First-principles data

Calculations on the point defect Cr_Ga in GaN (charge -1, spin 2, about C3v symmetry, nucleus: N with 3 Ga at 1.89 to 1.91 Å and 1 Cr at 2.10 Å, 2.1 Å from the atom with the most spin, mean of 3 alike) with r2SCAN on HSE06 geometries yield a ¹⁴N nuclear quadrupole coupling constant of -1.59 MHz and a site spin magnetisation (Voronoi-cell integration) of 0.051 electrons.

Calculations on a Ga atom (bonded to 5 O at 1.84 to 2.27 Å) in amorphous In-Ga-Zn oxide (In:Ga:Zn = 2:3:1) (defect-free, quenched sample 8) with LAK on r2SCAN geometries (remark: such values missed their lab check; a learned potential made the glass) yield a NQCC C_Q for Ga-71 of 17.7 MHz.